DFT results

NaScN₂I₂ in P4/mbm, tetragonal, S-on-I substitution, dopant: S, 25%; r²SCAN; electronic density of states near the Fermi level (within about 0.4 eV): 0.374 states/eV per atom
Ge₅SSe₂Te₂ (010) in Cm, monoclinic, 6.0 Å thin film; optB88-vdW (remark: doubtful: it includes the strain energy of another functional's geometry); γ_surf: 0.51 J/m^2
Zn₄Te₃S in P4̄3m, cubic; MACE-MPA-0+D3(BJ) (machine-learned potential); mixing energy relative to ZnTe and ZnS in the F4̄3m structure: 36.22 meV atom⁻¹
LaB₂O₄Br in P1̄, triclinic; GGA-PBEsol; average volume per atom: 13.9 Å³/atom